Relaxed structures from a DFT study of Pd2Al3 (P-3m1); D513 structure, in tension along [10-10]

They can include metastable forms, forms that only their symmetry keeps from distorting, and reference structures, such as a clean host or a free molecule. Many lattices were held, and may come from another functional.

The crystal (Pd2Al3), relaxed in r2SCAN with its tensile strain held at 1% and its other strains free:
{"group": "C2/m", "cell": {"a": 7.372, "b": 4.2, "c": 5.151, "beta": 90.07}, "sites": [["Al", "2a", 0, 0, 0], ["Al", "4i", 0.1656, 0.5, 0.3541], ["Pd", "4i", 0.1666, 0.5, 0.8431]]}

The crystal (Pd2Al3), relaxed in r2SCAN with its tensile strain held at 2.5% and its other strains free:
{"group": "C2/m", "cell": {"a": 7.482, "b": 4.178, "c": 5.137, "beta": 90.18}, "sites": [["Al", "2a", 0, 0, 0], ["Al", "4i", 0.1642, 0.5, 0.3539], ["Pd", "4i", 0.1664, 0.5, 0.8437]]}

The crystal (Pd2Al3), relaxed in r2SCAN with its tensile strain held at 5% and its other strains free:
{"group": "C2/m", "cell": {"a": 7.664, "b": 4.136, "c": 5.12, "beta": 90.35}, "sites": [["Al", "2a", 0, 0, 0], ["Al", "4i", 0.162, 0.5, 0.354], ["Pd", "4i", 0.1657, 0.5, 0.8443]]}

The crystal (Pd2Al3), relaxed in r2SCAN with its tensile strain held at 7.5% and its other strains free:
{"group": "C2/m", "cell": {"a": 7.847, "b": 4.093, "c": 5.108, "beta": 90.38}, "sites": [["Al", "2c", 0, 0, 0.5], ["Al", "4i", 0.16, 0.5, 0.854], ["Pd", "4i", 0.1649, 0.5, 0.3444]]}

The crystal (Pd2Al3), relaxed in r2SCAN with its tensile strain held at 10% and its other strains free:
{"group": "C2/m", "cell": {"a": 8.029, "b": 4.045, "c": 5.099, "beta": 90.35}, "sites": [["Al", "2a", 0, 0, 0], ["Al", "4i", 0.1583, 0.5, 0.3542], ["Pd", "4i", 0.164, 0.5, 0.8445]]}

The crystal (Pd2Al3), relaxed in r2SCAN with its tensile strain held at 12.5% and its other strains free:
{"group": "C2/m", "cell": {"a": 8.212, "b": 3.997, "c": 5.088, "beta": 90.33}, "sites": [["Al", "2a", 0, 0, 0], ["Al", "4i", 0.157, 0.5, 0.3545], ["Pd", "4i", 0.1627, 0.5, 0.8447]]}

The crystal (Pd2Al3), relaxed in r2SCAN with its tensile strain held at 15% and its other strains free:
{"group": "C2/m", "cell": {"a": 8.394, "b": 3.953, "c": 5.08, "beta": 90.2}, "sites": [["Al", "2a", 0, 0, 0], ["Al", "4i", 0.1563, 0.5, 0.3548], ["Pd", "4i", 0.1614, 0.5, 0.8453]]}

The crystal (Pd2Al3), relaxed in r2SCAN with its tensile strain held at 17.5% and its other strains free:
{"group": "C2/m", "cell": {"a": 8.576, "b": 3.9, "c": 5.076, "beta": 90.15}, "sites": [["Al", "2a", 0, 0, 0], ["Al", "4i", 0.1559, 0.5, 0.6446], ["Pd", "4i", 0.1607, 0.5, 0.1541]]}

The crystal (Pd2Al3), relaxed in r2SCAN with its tensile strain held at 22.5% and its other strains free:
{"group": "C2/m", "cell": {"a": 8.941, "b": 3.784, "c": 5.083, "beta": 91.06}, "sites": [["Al", "2a", 0, 0, 0], ["Al", "4i", 0.155, 0.5, 0.6431], ["Pd", "4i", 0.162, 0.5, 0.154]]}

The crystal (Pd2Al3), relaxed in r2SCAN with its tensile strain held at 25% and its other strains free:
{"group": "C2/m", "cell": {"a": 9.124, "b": 3.735, "c": 5.083, "beta": 91.62}, "sites": [["Al", "2a", 0, 0, 0], ["Al", "4i", 0.1558, 0.5, 0.6415], ["Pd", "4i", 0.1629, 0.5, 0.1528]]}

The crystal (Pd2Al3), relaxed in r2SCAN with its tensile strain held at 20% and its other strains free:
{"group": "C2/m", "cell": {"a": 8.759, "b": 3.841, "c": 5.079, "beta": 90.48}, "sites": [["Al", "2a", 0, 0, 0], ["Al", "4i", 0.155, 0.5, 0.6439], ["Pd", "4i", 0.1613, 0.5, 0.1543]]}

The crystal (Pd2Al3), relaxed in PBEsol with its tensile strain held at 1% and its other strains free:
{"group": "C2/m", "cell": {"a": 7.36, "b": 4.192, "c": 5.141, "beta": 90.06}, "sites": [["Al", "2a", 0, 0, 0], ["Al", "4i", 0.1656, 0.5, 0.3546], ["Pd", "4i", 0.1667, 0.5, 0.8446]]}

The crystal (Pd2Al3), relaxed in PBEsol with its tensile strain held at 2.5% and its other strains free:
{"group": "C2/m", "cell": {"a": 7.469, "b": 4.17, "c": 5.127, "beta": 90.16}, "sites": [["Al", "2a", 0, 0, 0], ["Al", "4i", 0.164, 0.5, 0.3544], ["Pd", "4i", 0.1665, 0.5, 0.8451]]}

The crystal (Pd2Al3), relaxed in PBEsol with its tensile strain held at 5% and its other strains free:
{"group": "C2/m", "cell": {"a": 7.651, "b": 4.127, "c": 5.11, "beta": 90.3}, "sites": [["Al", "2c", 0, 0, 0.5], ["Al", "4i", 0.1617, 0.5, 0.8544], ["Pd", "4i", 0.166, 0.5, 0.3456]]}

The crystal (Pd2Al3), relaxed in PBEsol with its tensile strain held at 7.5% and its other strains free:
{"group": "C2/m", "cell": {"a": 7.833, "b": 4.08, "c": 5.099, "beta": 90.33}, "sites": [["Al", "2c", 0, 0, 0.5], ["Al", "4i", 0.1595, 0.5, 0.8546], ["Pd", "4i", 0.1655, 0.5, 0.3458]]}

The crystal (Pd2Al3), relaxed in PBEsol with its tensile strain held at 10% and its other strains free:
{"group": "C2/m", "cell": {"a": 8.015, "b": 4.032, "c": 5.09, "beta": 90.28}, "sites": [["Al", "2c", 0, 0, 0.5], ["Al", "4i", 0.1578, 0.5, 0.8547], ["Pd", "4i", 0.1649, 0.5, 0.3459]]}

The crystal (Pd2Al3), relaxed in PBEsol with its tensile strain held at 12.5% and its other strains free:
{"group": "C2/m", "cell": {"a": 8.198, "b": 3.984, "c": 5.079, "beta": 90.2}, "sites": [["Al", "2a", 0, 0, 0], ["Al", "4i", 0.1564, 0.5, 0.3551], ["Pd", "4i", 0.1639, 0.5, 0.8462]]}

The crystal (Pd2Al3), relaxed in PBEsol with its tensile strain held at 15% and its other strains free:
{"group": "C2/m", "cell": {"a": 8.38, "b": 3.937, "c": 5.07, "beta": 90.01}, "sites": [["Al", "2a", 0, 0, 0], ["Al", "4i", 0.1555, 0.5, 0.6447], ["Pd", "4i", 0.1628, 0.5, 0.1534]]}

The crystal (Pd2Al3), relaxed in PBEsol with its tensile strain held at 20% and its other strains free:
{"group": "C2/m", "cell": {"a": 8.744, "b": 3.814, "c": 5.074, "beta": 90.88}, "sites": [["Al", "2a", 0, 0, 0], ["Al", "4i", 0.1535, 0.5, 0.6432], ["Pd", "4i", 0.1636, 0.5, 0.1534]]}

The crystal (Pd2Al3), relaxed in PBEsol with its tensile strain held at 22.5% and its other strains free:
{"group": "C2/m", "cell": {"a": 8.926, "b": 3.764, "c": 5.072, "beta": 91.61}, "sites": [["Al", "2a", 0, 0, 0], ["Al", "4i", 0.1535, 0.5, 0.6419], ["Pd", "4i", 0.1644, 0.5, 0.1526]]}

The crystal (Pd2Al3), relaxed in PBEsol with its tensile strain held at 25% and its other strains free:
{"group": "C2/m", "cell": {"a": 9.109, "b": 3.718, "c": 5.07, "beta": 92.25}, "sites": [["Al", "2a", 0, 0, 0], ["Al", "4i", 0.1547, 0.5, 0.6396], ["Pd", "4i", 0.1654, 0.5, 0.1504]]}

The crystal (Pd2Al3), relaxed in PBEsol with its tensile strain held at 17.5% and its other strains free:
{"group": "C2/m", "cell": {"a": 8.562, "b": 3.875, "c": 5.071, "beta": 90.33}, "sites": [["Al", "2a", 0, 0, 0], ["Al", "4i", 0.1543, 0.5, 0.6439], ["Pd", "4i", 0.1629, 0.5, 0.1535]]}

The crystal (Pd2Al3), relaxed in RPBE with its tensile strain held at 1% and its other strains free:
{"group": "C2/m", "cell": {"a": 7.479, "b": 4.26, "c": 5.226, "beta": 90.08}, "sites": [["Al", "2c", 0, 0, 0.5], ["Al", "4i", 0.1657, 0.5, 0.8546], ["Pd", "4i", 0.1666, 0.5, 0.3427]]}

The crystal (Pd2Al3), relaxed in RPBE with its tensile strain held at 2.5% and its other strains free:
{"group": "C2/m", "cell": {"a": 7.59, "b": 4.237, "c": 5.212, "beta": 90.19}, "sites": [["Al", "2a", 0, 0, 0], ["Al", "4i", 0.1641, 0.5, 0.3544], ["Pd", "4i", 0.1664, 0.5, 0.8431]]}

The crystal (Pd2Al3), relaxed in RPBE with its tensile strain held at 5% and its other strains free:
{"group": "C2/m", "cell": {"a": 7.775, "b": 4.195, "c": 5.196, "beta": 90.38}, "sites": [["Al", "2a", 0, 0, 0], ["Al", "4i", 0.1618, 0.5, 0.3543], ["Pd", "4i", 0.1656, 0.5, 0.8435]]}

The crystal (Pd2Al3), relaxed in RPBE with its tensile strain held at 7.5% and its other strains free:
{"group": "C2/m", "cell": {"a": 7.96, "b": 4.147, "c": 5.184, "beta": 90.47}, "sites": [["Al", "2c", 0, 0, 0.5], ["Al", "4i", 0.1598, 0.5, 0.8544], ["Pd", "4i", 0.1648, 0.5, 0.3438]]}

The crystal (Pd2Al3), relaxed in RPBE with its tensile strain held at 10% and its other strains free:
{"group": "C2/m", "cell": {"a": 8.145, "b": 4.1, "c": 5.176, "beta": 90.43}, "sites": [["Al", "2c", 0, 0, 0.5], ["Al", "4i", 0.1582, 0.5, 0.8545], ["Pd", "4i", 0.164, 0.5, 0.3438]]}

The crystal (Pd2Al3), relaxed in RPBE with its tensile strain held at 12.5% and its other strains free:
{"group": "C2/m", "cell": {"a": 8.331, "b": 4.05, "c": 5.166, "beta": 90.38}, "sites": [["Al", "2a", 0, 0, 0], ["Al", "4i", 0.1568, 0.5, 0.3547], ["Pd", "4i", 0.1629, 0.5, 0.8441]]}

The crystal (Pd2Al3), relaxed in RPBE with its tensile strain held at 15% and its other strains free:
{"group": "C2/m", "cell": {"a": 8.516, "b": 4.004, "c": 5.155, "beta": 90.26}, "sites": [["Al", "2a", 0, 0, 0], ["Al", "4i", 0.1561, 0.5, 0.3549], ["Pd", "4i", 0.1613, 0.5, 0.8446]]}

The crystal (Pd2Al3), relaxed in RPBE with its tensile strain held at 22.5% and its other strains free:
{"group": "C2/m", "cell": {"a": 9.071, "b": 3.841, "c": 5.154, "beta": 91.31}, "sites": [["Al", "2a", 0, 0, 0], ["Al", "4i", 0.155, 0.5, 0.6426], ["Pd", "4i", 0.1623, 0.5, 0.1537]]}

The crystal (Pd2Al3), relaxed in RPBE with its tensile strain held at 25% and its other strains free:
{"group": "C2/m", "cell": {"a": 9.256, "b": 3.814, "c": 5.142, "beta": 92.1}, "sites": [["Al", "2a", 0, 0, 0], ["Al", "4i", 0.1583, 0.5, 0.6407], ["Pd", "4i", 0.1625, 0.5, 0.1502]]}

The crystal (Pd2Al3), relaxed in RPBE with its tensile strain held at 20% and its other strains free:
{"group": "C2/m", "cell": {"a": 8.886, "b": 3.89, "c": 5.156, "beta": 90.63}, "sites": [["Al", "2a", 0, 0, 0], ["Al", "4i", 0.1546, 0.5, 0.6438], ["Pd", "4i", 0.1616, 0.5, 0.1549]]}

The crystal (Pd2Al3), relaxed in RPBE with its tensile strain held at 17.5% and its other strains free:
{"group": "C2/m", "cell": {"a": 8.701, "b": 3.945, "c": 5.156, "beta": 90.05}, "sites": [["Al", "2a", 0, 0, 0], ["Al", "4i", 0.1551, 0.5, 0.6446], ["Pd", "4i", 0.1612, 0.5, 0.1554]]}
